Simulation summary

formula & symmetry & theory & magnetization M [μB/atom] \\
\hline
CaCdSe2 & P3m1 & r2SCAN+rVV10 & 0.0 \\